Computed values

With r²SCAN, we obtain for Pd5Pt4Au (space group P4/mmm) an absorption of a small sphere in water (400 to 700 nm) of 13 μm²/μm³ and an absorption of a small sphere in water (700 to 1350 nm) of 2.4 μm²/μm³. Calculations on RbCuAl(PO4)2 (space group P2_1/c) with r2SCAN+U yield a mean Bader charge (Rb) of 0.90 e, a mean Bader charge (Cu) of 1.30 e, a mean Bader charge (Al) of 2.61 e, a mean Bader charge (P) of 3.89 e and a mean Bader charge (O) of -1.57 e. With r2SCAN+rVV10, we obtain for Cs2CuBr4 (space group P4/mmm) an electron density of states mass of 18 m_e, an effective density of conduction states at 300 K of 1.9e+21 per cm³, a distance to the next conduction band of its spin of 2.47 eV, a hole mass of 6.2 m_e, a hole density of states mass of 8.7 m_e and an effective density of valence states at 300 K of 6.4e+20 per cm³. With r2SCAN+rVV10, we obtain for Mg2P2Se6 (space group C2/m) an electron mass within layers of 0.45 m_e, an electron density of states mass of 1.7 m_e, an effective density of conduction states at 300 K of 5.7e+19 per cm³, a distance to the next conduction band of 0.03 eV, a hole mass of 0.87 m_e and a hole mass within layers of 0.62 m_e.